monoclinic ZrMoSnS₆ (Cm)
functional: rev-vdW-DF2
formation energy from the elements: -0.92 eV per atom

monoclinic NbMo₂Pt₂Ga₆ (Cm)
functional: r²SCAN
formation energy from the elements: -0.23 eV per atom